Simulation summary

gaseous MoF2Cl4⁺, doublet, cation of: tetrachlorodifluoromolybdenum by ωB97X-D3(BJ) → largest Cl–Mo–F bond angle 93 deg, θ(F–Mo–F) 171 deg